r2SCAN molecular dynamics predicts that the recoil ejection of As from the surface of bare In0.5Ga0.5As(110) (kick along the outward normal to the As atom, which has 2 As-Ga and 1 As-In bonds to the surface and lies 0.18 Å below the highest atom, 1.46 nm² cell at 0 K, one trajectory after a recoil of 7.593 eV) has a normal component of the As kinetic energy after 138.56 fs of 0.80 eV and a normal component of the As kinetic energy after 174.14 fs of 0.60 eV.